Relaxed structures from a DFT study of a Ga vacancy near the interface of SiO2 on the polar faces of GaN

They can include metastable forms and reference structures, such as a clean host or a free molecule. Learned potentials proposed many of the starting structures, and made any amorphous part.

A periodic cell (Ga78H6N75O73Si33, charge +2, net moment 1 μB), relaxed in r2SCAN:
265
Lattice="11.4786 0 0 -0.4415 11.4701 0 0.483 -0.349 25.1699" pbc="T T T"
N 2.296 8.843 0.434
N 8.449 7.192 0.517
N 4.585 11.106 0.605
N 9.371 4.172 0.708
N 3.214 5.725 0.714
N 0.109 6.474 0.715
N 5.401 8.003 0.688
N 1.879 0.453 0.846
N 1 3.458 0.848
N 6.239 4.871 0.751
N 10.698 9.554 0.831
N 10.304 1.179 0.913
N 7.188 1.915 0.905
N 7.711 10.345 0.854
N 4.102 2.712 0.968
Ga 1.873 7.056 1.248
Ga 10.243 7.726 1.244
Ga 4.064 9.34 1.207
Ga 3.708 0.873 1.338
Ga 11.114 4.731 1.348
Ga 8.004 5.422 1.26
Ga 7.187 8.539 1.319
Ga 1.02 10.082 1.304
Ga 6.747 0.103 1.38
Ga 8.967 2.42 1.435
Ga 2.753 3.987 1.423
Ga 4.988 6.194 1.361
Ga 0.554 1.693 1.495
Ga 5.87 3.175 1.522
Ga 9.444 10.881 1.492
N 1.889 7.036 3.243
N 4.082 9.308 3.222
N 3.668 0.876 3.333
N 11.136 4.71 3.319
N 8.049 5.482 3.265
N 4.976 6.244 3.312
N 10.241 7.765 3.252
N 7.179 8.524 3.287
N 1.01 10.06 3.28
N 6.742 0.107 3.354
N 0.57 1.663 3.426
N 8.939 2.421 3.402
N 5.858 3.174 3.446
N 2.755 3.964 3.365
N 9.403 10.833 3.427
Ga 9.367 4.224 3.946
Ga 3.204 5.758 3.928
Ga 0.115 6.508 3.879
Ga 8.495 7.248 3.921
Ga 5.399 8.037 3.907
Ga 2.337 8.805 3.913
Ga 10.733 9.533 3.931
Ga 1.902 0.364 3.952
Ga 10.278 1.154 4.02
Ga 7.178 1.883 4.01
Ga 4.069 2.665 3.987
Ga 0.99 3.46 3.983
Ga 6.301 4.983 3.962
Ga 7.622 10.303 3.962
Ga 4.534 11.068 3.952
N 1.886 0.365 5.921
N 0.985 3.443 5.927
N 9.363 4.22 5.917
N 6.292 4.981 5.925
N 3.219 5.745 5.884
N 0.125 6.501 5.871
N 8.497 7.259 5.918
N 5.412 8.032 5.899
N 2.339 8.814 5.888
N 10.735 9.549 5.906
N 7.622 10.302 5.946
N 4.541 11.075 5.936
N 10.273 1.136 5.99
N 7.163 1.888 5.968
N 4.063 2.675 5.951
Ga 3.642 0.875 6.542
Ga 8.931 2.43 6.53
Ga 5.84 3.195 6.536
Ga 2.74 3.98 6.536
Ga 11.141 4.713 6.509
Ga 8.04 5.475 6.544
Ga 1.907 7.022 6.484
Ga 10.282 7.775 6.483
Ga 7.164 8.528 6.543
Ga 9.397 10.796 6.546
Ga 6.744 0.103 6.577
Ga 0.586 1.654 6.551
Ga 4.967 6.251 6.553
Ga 4.098 9.296 6.562
Ga 1.01 10.065 6.557
N 1.932 7.028 8.422
N 3.635 0.879 8.51
N 0.587 1.646 8.528
N 8.915 2.431 8.479
N 5.83 3.204 8.498
N 2.705 3.994 8.488
N 11.128 4.697 8.47
N 4.977 6.243 8.519
N 10.289 7.786 8.475
N 4.117 9.299 8.539
N 9.396 10.774 8.544
N 6.768 0.095 8.592
N 8.024 5.473 8.565
N 7.188 8.515 8.573
N 1 10.075 8.552
Ga 10.257 1.144 9.002
Ga 4.029 2.709 9.044
Ga 0.178 6.491 8.971
Ga 8.54 7.249 8.997
Ga 7.15 1.938 9.108
Ga 9.375 4.196 9.11
Ga 2.328 8.778 9.128
Ga 4.519 11.1 9.127
Ga 1.896 0.378 9.207
Ga 0.97 3.444 9.16
Ga 6.234 4.964 9.21
Ga 3.209 5.752 9.173
Ga 5.422 7.987 9.239
Ga 10.746 9.534 9.195
Ga 7.651 10.273 9.181
N 0.235 6.5 10.84
N 10.222 1.151 10.898
N 3.945 2.743 10.933
N 7.112 1.985 11.066
N 9.354 4.189 11.078
N 3.215 5.744 11.104
N 2.335 8.797 11.082
N 4.497 11.135 11.145
N 0.875 3.434 11.198
N 6.172 4.937 11.241
N 5.382 8.004 11.166
N 1.9 0.398 11.275
N 10.776 9.481 11.273
N 7.705 10.337 11.357
Ga 4.113 9.293 11.475
Ga 8.92 2.369 11.644
Ga 11.105 4.848 11.602
Ga 6.67 0.262 11.715
Ga 3.691 1.046 11.741
Ga 0.452 1.608 11.699
Ga 5.646 3.11 11.727
Ga 10.417 7.595 11.666
Ga 2.7 4.002 11.8
Ga 7.92 5.159 11.847
Ga 1.913 6.995 11.785
Ga 9.678 10.948 11.777
Ga 1.13 10.032 11.933
Ga 4.911 6.32 11.967
N 7.553 9.184 12.024
O 10.606 6.118 13.028
O 11.055 0.428 13.221
O 4.835 2.097 13.214
H 2.674 3.907 13.321
H 1.643 6.946 13.287
O 7.388 9.28 13.337
O 9.019 2.091 13.428
O 6.71 0.213 13.481
O 8.149 5.565 13.539
O 1.454 9.806 13.683
O 4.838 6.364 13.791
Si 9.913 1.056 14.268
Si 9.595 5.701 14.253
Si 7.085 10.69 14.386
O 8.584 11.205 14.706
Si 4.942 2.484 14.825
O 3.225 8.131 14.829
O 6.08 3.666 14.863
O 10.078 4.327 14.92
Si 2.398 9.516 14.949
O 3.546 10.686 14.961
Si 3.97 6.717 15.109
O 3.499 2.987 15.339
O 2.831 5.563 15.322
O 9.643 6.927 15.291
O 10.616 1.792 15.498
O 0.956 3.658 15.638
O 6.121 10.31 15.605
O 5.411 1.246 15.749
Si 10.885 3.342 15.938
Si 2.486 4.109 15.936
O 7.433 5.848 16.023
Si 4.725 11.127 15.983
Si 6.786 4.34 16.174
O 1.561 9.54 16.312
O 4.825 6.854 16.517
Si 8.538 6.984 16.476
O 7.892 3.297 16.71
O 8.182 8.562 16.656
O 10.516 9.875 16.849
O 5.615 4.499 17.279
O 10.337 3.485 17.462
O 2.592 4.164 17.517
Si 0.507 9.581 17.52
Si 9.04 9.676 17.503
O 4.305 10.794 17.492
O 8.131 11.008 17.664
Si 5.273 5.994 17.847
O 9.137 6.511 17.892
Si 8.818 3.251 18.056
O 0.518 8.15 18.295
O 0.933 10.782 18.535
O 6.613 6.486 18.662
O 8.63 1.851 18.815
Si 2.758 4.897 18.934
O 4.057 5.877 18.89
Si 4.921 -0.171 19.037
Si 8.049 0.354 18.993
O 9.389 9.222 19.019
O 6.457 0.312 19.14
O 8.322 4.402 19.088
Si 8.133 6.014 19.078
O 4.015 1.154 19.266
O 1.466 5.812 19.255
Si 0.991 7.317 19.612
O 2.976 3.672 19.94
O 4.076 10.042 20.001
Si 1.229 -0.117 20.059
O 1.657 1.435 20.233
O 2.26 8.096 20.234
Si 3.15 2.107 20.272
O 8.189 11.119 20.334
Si 9.457 10.125 20.377
O 8.59 6.655 20.473
O 10.738 11.098 20.501
O 11.227 7.163 20.66
Si 2.901 9.403 20.943
O 1.751 10.534 21.06
Si 9.77 7.386 21.316
O 9.474 8.972 21.493
O 3.958 2.178 21.665
O 5.353 0.027 22.322
O 3.257 8.936 22.466
Si 4.83 1.461 22.802
O 9.668 6.752 22.829
O 5.731 8.945 23.406
O 4.92 4.457 23.501
O 11.059 4.57 23.548
O 1.132 7.627 23.495
O 6.042 2.22 23.581
O 9.761 2.209 23.628
O 8.362 4.412 23.642
O 2.322 5.018 23.56
O 1.112 1.177 23.732
O 6.968 6.543 23.654
O 7.786 -0.26 23.813
O 4.267 6.898 23.798
O 8.311 8.616 23.844
Si 2.292 8.688 23.766
O 9.911 10.631 23.838
Ga 5.599 10.686 23.767
O 3.696 1.011 23.946
Ga 0.759 5.882 23.912
Si 8.523 7.029 23.941
O 1.628 10.18 23.874
Si 9.786 3.75 24.047
Ga 6.601 3.988 23.959
Ga 10.848 0.876 24.099
Si 3.772 5.366 24.08
Si 5.73 7.542 24.08
Si 2.304 0.262 24.248
Si 8.44 10.152 24.247
H 7.642 1.535 25.048
H 1.491 3.052 24.993
H 11.122 9.33 24.984
H 4.673 2.386 25.122

A periodic cell (Ga78H6N75O73Si33, charge +2, net moment 1 μB), relaxed in r2SCAN:
265
Lattice="11.4786 0 0 -0.4415 11.4701 0 0.483 -0.349 25.1699" pbc="T T T"
N 2.302 8.851 0.43
N 8.454 7.202 0.519
N 4.59 11.118 0.616
N 9.377 4.18 0.711
N 3.214 5.733 0.721
N 0.11 6.485 0.718
N 5.407 8.009 0.694
N 1.889 0.47 0.839
N 6.244 4.877 0.75
N 10.705 9.567 0.83
N 10.309 1.187 0.918
N 7.195 1.922 0.907
N 1.003 3.468 0.851
N 7.717 10.352 0.857
N 4.105 2.72 0.965
Ga 1.873 7.069 1.248
Ga 10.247 7.739 1.248
Ga 4.067 9.349 1.206
Ga 8.01 5.431 1.258
Ga 7.194 8.546 1.323
Ga 1.027 10.096 1.298
Ga 6.756 0.111 1.387
Ga 3.714 0.884 1.35
Ga 8.974 2.43 1.441
Ga 2.756 3.994 1.427
Ga 11.119 4.742 1.353
Ga 4.991 6.2 1.362
Ga 0.559 1.704 1.497
Ga 5.874 3.18 1.518
Ga 9.449 10.89 1.498
N 1.887 7.055 3.244
N 4.082 9.326 3.223
N 3.669 0.895 3.344
N 11.144 4.724 3.325
N 8.06 5.497 3.26
N 4.979 6.257 3.315
N 10.241 7.782 3.253
N 7.184 8.538 3.289
N 1.006 10.081 3.278
N 6.747 0.119 3.361
N 0.572 1.682 3.432
N 8.945 2.434 3.409
N 5.859 3.18 3.443
N 2.757 3.977 3.371
N 9.404 10.847 3.432
Ga 6.315 4.99 3.945
Ga 3.2 5.775 3.92
Ga 0.111 6.526 3.885
Ga 8.499 7.263 3.932
Ga 5.404 8.057 3.899
Ga 2.334 8.826 3.907
Ga 10.73 9.546 3.942
Ga 1.901 0.382 3.959
Ga 10.282 1.165 4.03
Ga 7.184 1.896 4.013
Ga 4.071 2.685 3.998
Ga 0.994 3.477 3.996
Ga 9.375 4.24 3.954
Ga 7.627 10.313 3.973
Ga 4.537 11.086 3.954
N 1.885 0.392 5.929
N 0.996 3.467 5.95
N 9.378 4.24 5.92
N 6.312 4.987 5.896
N 3.21 5.772 5.88
N 0.116 6.526 5.874
N 8.495 7.279 5.924
N 5.413 8.061 5.892
N 2.328 8.847 5.883
N 10.724 9.567 5.915
N 4.542 11.103 5.941
N 10.28 1.147 6.002
N 7.17 1.906 5.973
N 4.062 2.705 5.974
N 7.621 10.316 5.958
Ga 3.64 0.898 6.548
Ga 8.943 2.451 6.534
Ga 5.852 3.218 6.534
Ga 11.148 4.742 6.524
Ga 4.988 6.257 6.479
Ga 1.892 7.056 6.47
Ga 10.272 7.794 6.527
Ga 4.087 9.321 6.54
Ga 6.751 0.121 6.582
Ga 0.586 1.677 6.568
Ga 2.744 4.018 6.556
Ga 8.05 5.495 6.562
Ga 7.169 8.541 6.564
Ga 0.99 10.096 6.559
Ga 9.39 10.81 6.573
N 5.022 6.232 8.42
N 1.921 7.081 8.408
N 3.634 0.907 8.525
N 8.933 2.451 8.473
N 5.837 3.228 8.501
N 11.155 4.728 8.492
N 8.033 5.482 8.54
N 10.276 7.801 8.495
N 4.092 9.328 8.53
N 0.963 10.126 8.549
N 6.769 0.119 8.599
N 0.594 1.684 8.551
N 2.726 4.068 8.557
N 7.156 8.526 8.609
N 9.369 10.785 8.583
Ga 10.255 1.16 9.036
Ga 4.046 2.737 9.032
Ga 0.175 6.53 9.008
Ga 7.173 1.969 9.102
Ga 9.39 4.22 9.115
Ga 3.265 5.87 9.095
Ga 8.524 7.256 9.136
Ga 5.379 7.972 9.111
Ga 2.281 8.839 9.113
Ga 4.529 11.124 9.116
Ga 1.89 0.407 9.229
Ga 0.98 3.474 9.178
Ga 6.268 4.984 9.207
Ga 10.722 9.543 9.238
Ga 7.621 10.278 9.232
N 10.22 1.154 10.917
N 3.986 2.75 10.93
N 0.338 6.513 10.889
N 7.139 2.039 11.042
N 3.633 6.497 10.961
N 8.736 7.051 11.049
N 4.794 7.643 10.995
N 9.426 4.204 11.06
N 2.236 8.945 11.061
N 4.547 11.118 11.15
N 1.92 0.445 11.301
N 0.922 3.424 11.289
N 6.251 4.931 11.285
N 10.756 9.496 11.309
Ga 4.014 9.33 11.44
Ga 11.146 4.872 11.65
N 7.713 10.464 11.586
Ga 6.737 0.308 11.699
Ga 0.411 1.57 11.746
Ga 8.943 2.427 11.659
Ga 5.719 3.12 11.735
Ga 10.451 7.604 11.722
Ga 3.733 1.012 11.753
Ga 8.063 5.386 11.782
Ga 1.965 7.159 11.781
Ga 9.572 10.922 11.817
Ga 2.698 3.76 11.871
Ga 1.036 10.111 11.969
Ga 5.108 6.153 12.216
O 7.239 9.643 12.794
H 3.011 4.661 13.057
O 10.664 6.075 13.091
O 11.113 0.433 13.223
O 4.745 2.132 13.192
H 1.838 6.866 13.269
O 9.142 2.164 13.432
O 6.749 0.519 13.479
O 8.199 5.33 13.565
O 1.416 9.706 13.683
O 4.932 6.407 13.964
Si 7.06 10.753 14.139
Si 9.941 1.045 14.255
Si 9.609 5.619 14.276
O 8.582 11.181 14.562
Si 4.919 2.447 14.818
O 6.043 3.632 14.883
O 3.187 8.1 14.924
O 3.508 10.656 14.911
O 10.133 4.307 15.024
Si 2.356 9.492 14.963
Si 3.947 6.71 15.227
O 3.452 2.96 15.263
O 2.825 5.518 15.299
O 9.58 6.887 15.274
O 6.102 10.267 15.352
O 10.61 1.726 15.543
O 5.36 1.202 15.735
O 0.97 3.58 15.707
Si 4.746 11.062 15.888
Si 10.892 3.269 16.001
Si 2.488 4.07 15.95
O 7.353 5.839 16.026
Si 6.764 4.314 16.186
O 1.517 9.564 16.32
Si 8.491 6.941 16.468
O 7.896 3.298 16.719
O 4.744 6.817 16.653
O 8.123 8.509 16.673
O 10.456 9.833 16.829
O 5.602 4.452 17.31
O 4.386 10.705 17.415
O 10.342 3.398 17.524
O 2.686 4.15 17.514
Si 0.445 9.56 17.512
Si 8.98 9.637 17.491
O 8.054 10.959 17.651
Si 5.261 5.923 17.937
O 9.107 6.446 17.875
Si 8.805 3.205 18.077
O 0.489 8.123 18.28
O 0.851 10.761 18.531
O 6.608 6.425 18.72
O 8.584 1.8 18.814
Si 4.885 -0.216 18.962
Si 7.991 0.309 18.986
Si 2.747 4.846 18.96
O 4.076 5.782 19.014
O 9.358 9.197 19.007
O 6.401 0.302 19.143
O 8.326 4.349 19.122
Si 8.139 5.96 19.093
O 3.94 1.095 19.158
O 1.445 5.772 19.201
Si 0.982 7.278 19.583
O 2.873 3.594 19.939
O 4.019 10.023 19.949
Si 1.173 -0.176 20.067
Si 3.13 2.033 20.233
O 2.279 8.022 20.188
O 1.646 1.354 20.278
O 8.125 11.064 20.325
Si 9.412 10.095 20.369
O 8.615 6.611 20.477
O 10.675 11.089 20.507
O 11.24 7.138 20.659
Si 2.875 9.346 20.905
O 1.673 10.417 21.037
Si 9.782 7.36 21.316
O 9.462 8.941 21.483
O 4.022 2.123 21.573
O 5.34 -0.006 22.339
O 3.25 8.892 22.428
Si 4.847 1.453 22.773
O 9.679 6.749 22.839
O 5.724 8.948 23.42
O 6.064 2.217 23.539
O 4.911 4.439 23.519
O 1.121 7.647 23.506
O 9.762 2.212 23.634
O 8.366 4.415 23.646
O 11.066 4.572 23.552
O 2.32 5.034 23.563
O 1.111 1.181 23.732
O 6.975 6.547 23.657
Si 2.302 8.693 23.75
O 7.791 -0.255 23.817
O 4.279 6.892 23.802
O 8.313 8.622 23.843
O 9.916 10.634 23.839
Ga 5.606 10.688 23.787
O 3.69 1.069 23.918
Ga 0.756 5.896 23.915
Si 8.529 7.035 23.944
O 1.682 10.202 23.856
Si 9.791 3.754 24.05
Ga 6.605 3.982 23.951
Ga 10.85 0.88 24.102
Si 3.772 5.367 24.088
Si 5.736 7.543 24.087
Si 2.321 0.286 24.24
Si 8.446 10.156 24.25
H 7.657 1.538 25.049
H 1.494 3.064 24.996
H 11.123 9.34 24.982
H 4.656 2.39 25.117

A periodic cell (Ga78H6N75O73Si33, charge +3), relaxed in r2SCAN:
265
Lattice="11.4786 0 0 -0.4415 11.4701 0 0.483 -0.349 25.1699" pbc="T T T"
N 2.289 8.837 0.437
N 8.443 7.184 0.518
N 4.579 11.101 0.603
N 9.366 4.167 0.715
N 3.207 5.72 0.716
N 0.104 6.469 0.719
N 5.395 7.998 0.69
N 1.873 0.448 0.847
N 6.234 4.865 0.756
N 10.694 9.546 0.835
N 10.3 1.174 0.915
N 7.183 1.91 0.904
N 0.995 3.452 0.851
N 7.705 10.337 0.856
N 4.094 2.708 0.97
Ga 1.868 7.052 1.246
Ga 10.236 7.718 1.24
Ga 4.056 9.336 1.2
Ga 3.702 0.867 1.331
Ga 11.11 4.725 1.345
Ga 7.998 5.415 1.257
Ga 7.182 8.531 1.314
Ga 1.015 10.077 1.301
Ga 6.741 0.097 1.369
Ga 8.962 2.412 1.431
Ga 2.747 3.983 1.423
Ga 4.98 6.188 1.356
Ga 0.55 1.687 1.493
Ga 5.864 3.167 1.518
Ga 9.44 10.876 1.484
N 1.884 7.032 3.249
N 4.073 9.304 3.224
N 3.662 0.872 3.334
N 11.134 4.704 3.323
N 8.044 5.476 3.275
N 4.967 6.237 3.312
N 10.235 7.757 3.26
N 7.174 8.517 3.294
N 1.006 10.054 3.282
N 6.737 0.103 3.35
N 0.566 1.657 3.43
N 8.935 2.411 3.403
N 5.852 3.166 3.446
N 2.749 3.96 3.371
N 9.401 10.827 3.424
Ga 1.898 0.358 3.948
Ga 9.366 4.213 3.937
Ga 3.196 5.753 3.927
Ga 0.114 6.5 3.874
Ga 8.491 7.241 3.917
Ga 5.388 8.03 3.891
Ga 2.331 8.8 3.913
Ga 10.729 9.529 3.921
Ga 7.62 10.303 3.947
Ga 4.53 11.064 3.942
Ga 10.274 1.146 4.016
Ga 7.174 1.877 4.003
Ga 4.063 2.659 3.982
Ga 0.986 3.454 3.982
Ga 6.29 4.974 3.95
N 1.882 0.359 5.926
N 0.981 3.438 5.934
N 9.365 4.203 5.916
N 6.276 4.971 5.921
N 3.21 5.741 5.893
N 0.126 6.492 5.878
N 5.396 8.022 5.889
N 2.33 8.809 5.902
N 10.733 9.546 5.904
N 7.622 10.307 5.939
N 4.541 11.073 5.933
N 10.271 1.123 5.995
N 7.161 1.886 5.97
N 4.057 2.671 5.955
N 8.492 7.251 5.951
Ga 3.64 0.871 6.534
Ga 0.581 1.648 6.546
Ga 8.931 2.414 6.529
Ga 5.833 3.185 6.53
Ga 2.735 3.975 6.534
Ga 11.138 4.706 6.508
Ga 8.028 5.439 6.508
Ga 4.959 6.245 6.547
Ga 1.902 7.017 6.494
Ga 10.299 7.775 6.464
Ga 7.136 8.544 6.499
Ga 4.094 9.297 6.547
Ga 9.398 10.784 6.548
Ga 6.741 0.103 6.568
Ga 1 10.065 6.558
N 3.637 0.876 8.508
N 0.582 1.642 8.528
N 8.92 2.415 8.487
N 5.828 3.196 8.5
N 2.701 3.993 8.499
N 11.12 4.695 8.476
N 4.968 6.233 8.529
N 1.919 7.03 8.452
N 10.277 7.78 8.486
N 7.16 8.528 8.545
N 4.126 9.303 8.529
N 6.774 0.092 8.593
N 8.011 5.452 8.558
N 0.983 10.073 8.57
N 9.407 10.746 8.563
Ga 8.503 7.247 8.735
Ga 10.261 1.12 9.007
Ga 4.027 2.703 9.042
Ga 0.149 6.487 8.987
Ga 7.151 1.932 9.107
Ga 9.371 4.183 9.101
Ga 2.341 8.804 9.093
Ga 4.526 11.104 9.12
Ga 1.897 0.384 9.197
Ga 0.963 3.437 9.154
Ga 6.227 4.952 9.208
Ga 3.203 5.744 9.17
Ga 5.413 7.981 9.232
Ga 10.743 9.5 9.244
Ga 7.654 10.27 9.174
N 10.237 1.108 10.909
N 3.943 2.754 10.933
N 0.234 6.478 10.852
N 7.118 1.988 11.072
N 9.349 4.172 11.077
N 2.383 8.854 11.061
N 4.516 11.149 11.146
N 0.869 3.431 11.189
N 6.166 4.922 11.249
N 3.228 5.744 11.16
N 5.407 7.996 11.161
N 1.922 0.436 11.259
N 10.833 9.447 11.377
N 7.703 10.329 11.361
Ga 4.172 9.309 11.473
Ga 8.937 2.332 11.635
Ga 11.092 4.83 11.589
Ga 1.964 7.053 11.594
Ga 6.685 0.267 11.728
Ga 0.461 1.618 11.711
Ga 5.638 3.097 11.732
Ga 3.708 1.058 11.75
Ga 2.684 3.98 11.815
Ga 9.74 10.93 11.84
Ga 7.894 5.032 11.896
Ga 1.198 10.112 11.931
Ga 4.954 6.329 11.986
N 7.611 9.195 12.036
Ga 11.057 7.67 12.182
H 1.107 7.585 13.011
O 10.683 6.015 13.11
O 11.115 0.484 13.241
O 4.822 2.091 13.219
H 2.637 3.874 13.333
O 7.384 9.279 13.336
O 9.053 2.112 13.426
O 6.727 0.234 13.495
O 8.179 5.635 13.508
O 1.477 9.931 13.693
O 4.856 6.347 13.8
Si 9.942 1.077 14.275
Si 9.592 5.678 14.296
Si 7.107 10.703 14.388
O 8.633 11.187 14.635
O 3.133 8.08 14.671
Si 4.93 2.486 14.835
O 6.081 3.66 14.858
Si 2.414 9.519 14.935
O 10.005 4.3 14.983
O 3.621 10.615 14.966
Si 3.932 6.712 15.078
O 3.484 2.998 15.336
O 2.786 5.558 15.252
O 9.657 6.937 15.291
O 10.593 1.786 15.545
O 0.922 3.664 15.649
O 6.177 10.341 15.632
O 5.388 1.244 15.756
Si 2.459 4.119 15.923
Si 10.858 3.337 15.988
O 7.437 5.864 15.99
Si 4.756 11.12 16.006
Si 6.775 4.361 16.17
O 1.594 9.499 16.305
O 4.751 6.896 16.496
Si 8.538 7 16.474
O 8.204 8.582 16.648
O 7.863 3.318 16.736
O 10.55 9.865 16.84
O 5.579 4.55 17.24
O 10.313 3.49 17.507
O 2.585 4.222 17.495
Si 0.537 9.559 17.52
Si 9.073 9.686 17.505
O 4.318 10.776 17.501
O 8.182 11.032 17.663
Si 5.242 6.038 17.826
O 9.124 6.509 17.887
Si 8.784 3.269 18.088
O 0.533 8.126 18.285
O 0.969 10.76 18.53
O 6.596 6.528 18.617
O 8.599 1.869 18.839
Si 2.762 4.908 18.935
O 4.046 5.909 18.888
Si 8.067 0.352 19
O 9.413 9.223 19.017
Si 4.939 -0.197 19.052
O 6.479 0.268 19.137
O 8.277 4.426 19.105
Si 8.103 6.04 19.074
O 4.045 1.134 19.279
O 1.464 5.798 19.288
Si 0.984 7.307 19.623
O 3.017 3.662 19.901
Si 1.255 -0.119 20.048
O 4.09 10.012 20.005
O 1.673 1.439 20.202
Si 3.169 2.101 20.263
O 2.24 8.098 20.251
O 8.216 11.124 20.338
Si 9.481 10.127 20.378
O 8.555 6.691 20.464
O 10.765 11.094 20.489
O 11.205 7.153 20.648
Si 2.905 9.397 20.952
O 1.779 10.553 21.063
Si 9.755 7.39 21.312
O 9.485 8.979 21.499
O 3.952 2.182 21.67
O 5.349 0.027 22.314
O 3.255 8.931 22.476
Si 4.825 1.459 22.802
O 9.652 6.741 22.818
O 5.728 8.939 23.407
O 4.915 4.452 23.504
O 1.123 7.622 23.498
O 6.037 2.214 23.587
O 9.75 2.203 23.637
O 11.053 4.565 23.555
O 2.316 5.01 23.561
O 1.107 1.174 23.734
O 8.358 4.414 23.653
O 6.958 6.535 23.657
O 7.78 -0.267 23.818
O 4.259 6.893 23.803
O 8.307 8.605 23.846
Si 2.283 8.682 23.768
O 9.906 10.625 23.846
Ga 5.593 10.681 23.757
O 3.693 0.999 23.946
Ga 0.755 5.876 23.911
Si 8.514 7.016 23.937
O 1.616 10.173 23.878
Ga 6.596 3.982 23.956
Ga 10.842 0.872 24.096
Si 9.78 3.745 24.051
Si 3.765 5.36 24.08
Si 5.722 7.537 24.079
Si 2.298 0.255 24.246
Si 8.435 10.142 24.246
H 7.639 1.532 25.046
H 1.487 3.045 24.996
H 11.119 9.319 24.987
H 4.664 2.385 25.123
